First-principles data

Task: estimate the r2SCAN+rVV10 result for RbPbPS4 (Pnma).
Answer: hole mass (along b) 2.0 m_e, hole mass (along c) 5.9 m_e and hole mass (along a) 20 m_e

Q: What does r2SCAN give for Cu5FeS4 (Pm)?
A: The formation energy is -0.29 eV per atom.
Experimentally, Cu5FeS4 (Pbca) has a formation enthalpy of -90.9 kcal/mol (298 K).

Q: What does r2SCAN give for K5InMo4O16 (C2/c)?
A: The r2SCAN gap without the coupling is 3.99 eV.

Q: What does r2SCAN give for Ag4ZnAl2 (R-3m)?
A: The wavelength (dip in reflectance) is 520 nm and the reflectance (dip in reflectance) is 56 %.

Task: estimate the r2SCAN+U result for NaCrSi2O6 (C2/c).
Answer: elastic constant (C11) 231 GPa, elastic constant (C12) 93.4 GPa, elastic constant (C13) 59.8 GPa, elastic constant (C22) 225 GPa, elastic constant (C23) 72.0 GPa and elastic constant (C33) 305 GPa

Task: estimate the r2SCAN result for Sc2IrGe2 (C2/m).
Answer: states at Fermi level with spin-orbit coupling 0.41 per eV per atom

Task: estimate the r2SCAN result for Pd8Au2Sn (C2/m).
Answer: unscreened plasma energy of free electrons 4.16 eV, least unscreened plasma energy over polarisations 3.85 eV, plasmonic quality −ε1/ε2 at 633 nm 0.49, sunlight absorbed by an opaque piece 33 %, daylight through a 10 nm film 25 % and width of hyperbolic range 0.00 eV

Task: estimate the HSE06 result for C28H32CdO9 (C2).
Answer: computed least direct gap 3.75 eV and computed band gap with spin-orbit coupling 3.74 eV

Task: estimate the r2SCAN result for YPd2Pt3 (P6/mmm).
Answer: states at the Fermi level per eV per atom of its element (Y 4d) 0.21, states at the Fermi level per eV per atom of its element (Pd 4d) 0.63 and states at the Fermi level per eV per atom of its element (Pt 5d) 0.84

Task: estimate the r2SCAN result for La3ZnGa3Ge2 (P-62m).
Answer: colour CIELAB (L*) 83, colour CIELAB (a*) -4, colour CIELAB (b*) 2 and colour CIELAB (C*) 5

Task: estimate the r2SCAN result for Mg8RhBi2 (C2/m).
Answer: formation energy -0.18 eV per atom

Task: estimate the r2SCAN shifted to the HSE06 gap result for RbNa3Li12Si4O16 (I4/m).
Answer: refractive index at long wavelengths 1.58, electronic permittivity 2.50, refractive index at 589 nm 1.59, birefringence at long wavelengths 0.008, birefringence at 589 nm 0.009 and Abbe number 67

Q: What does r2SCAN give for NiAu2Zn5 (I4/mmm) (remark: metallic, and in good metals electrons carry most of the heat)?
A: The bulk over shear modulus is 4.76, the longitudinal sound speed is 3.81 km/s, the transverse sound speed is 1.54 km/s, the mean sound speed is 1.75 km/s, the Debye temperature is 215 K and the minimum lattice thermal conductivity is 0.66 W/(m K).

Q: What does r2SCAN+rVV10 give for Rb3TlI4 (I4/mmm)?
A: The mean Bader charge (Rb) is 0.82 e, the mean Bader charge (Tl) is 0.61 e and the mean Bader charge (I) is -0.77 e.

Task: estimate the r2SCAN+rVV10 result for CeMgCl6 (C2/m).
Answer: electrons per atom (filled shells, Ce 5d) 1.9, electrons per atom (filled shells, Ce 4f) 1.0, band centre from the valence band top (filled shells, Ce 4f) -0.89 eV, electrons per atom (filled shells, Cl 3p) 5.4 and band centre from the valence band top (filled shells, Cl 3p) -1.35 eV

Task: estimate the r2SCAN result for TbAsO4 (I41/amd).
Answer: electron mass (in the ab plane) 0.48 m_e and electron mass (along c) 0.45 m_e

Task: estimate the HSE06 result for CsHgGa2Br8 (R-3).
Answer: computed band gap 0.93 eV

Task: estimate the r2SCAN+U result for BaMn3(PO4)3 (Imma).
Answer: other spins edge below the valence band top 1.35 eV and other spins edge above the conduction band bottom 2.95 eV

Q: What does r2SCAN give for TlRa2LaCu2O7 (Pmm2)?
A: The energy above hull is 0.0 meV/atom, the cohesive energy is 4.79 eV/atom, the density is 8.44 g/cm³ and the formation energy with spin-orbit coupling is -1.966 eV/atom.

Task: estimate the r2SCAN result for Ba4Au3Br (Cmmm).
Answer: formation energy -1.06 eV per atom

Q: What does r2SCAN give for Li2SbAsS4 (Imma)?
A: The electron mass (along a) is 0.21 m_e, the electron mass (along c) is 0.47 m_e and the electron mass (along b) is 0.79 m_e.

Q: What does r2SCAN give for WNiPt2 (Pmmm)?
A: The volume is 14.1 Å³ per atom.

Q: What does r2SCAN give for NaFeSe2 (C2/c)?
A: The energy above hull is 0.0 meV/atom, the cohesive energy is 3.49 eV/atom and the density is 3.99 g/cm³.

Task: estimate the r2SCAN result for Sr3Pt4Al4 (I-43m).
Answer: reflectance (450 nm) 43 %, reflectance (550 nm) 63 %, reflectance (633 nm) 56 % and reflectance (650 nm) 54 %

Task: estimate the r2SCAN result for U2Ru3Be (R-3m).
Answer: states at Fermi level with spin-orbit coupling 0.98 per eV per atom

Task: estimate the r2SCAN result for Fe3Co4Al (P4/mmm).
Answer: interband ε2 (3 eV) 19 and interband ε2 (5 eV) 5.1

Q: What does r2SCAN give for Mo3Rh5 (Amm2)?
A: The mean Bader basin volume (Mo) is 13.1 Å³ and the mean Bader basin volume (Rh) is 14.9 Å³.

Task: estimate the r2SCAN result for Ta4Co5 (I4/mmm).
Answer: formation energy -0.06 eV per atom

Task: estimate the r2SCAN+rVV10 result for K2NaAcCl6 (P21/c).
Answer: electrons per atom (filled shells, K 3p) 6.0, band centre from the valence band top (filled shells, K 3p) -10.85 eV, electrons per atom (filled shells, Ac 6d) 1.6, electrons per atom (filled shells, Ac 5f) 0.5, band centre from the valence band top (filled shells, Ac 5f) -0.60 eV and electrons per atom (filled shells, Cl 3p) 5.6

Task: estimate the r2SCAN+rVV10 result for TcCl2F5 (P-1).
Answer: field gradient Vzz (Tc) 7.29 ×10²¹ V/m², field gradient's asymmetry (Tc) 0.43, quadrupole coupling size (Tc) 22.7 MHz, highest NQR line (Tc) 3.73 MHz, field gradient Vzz (Cl) 54.3 ×10²¹ V/m² and field gradient's asymmetry (Cl) 0.06

Q: What does HSE06 give for Na2CdUCl8 (P2/m)?
A: The computed least direct gap is 3.27 eV.

Q: What does r2SCAN give for CuSbOS (Pbcm)?
A: The quadrupole coupling size (O) is 5.10 MHz and the highest NQR line (O) is 1.43 MHz.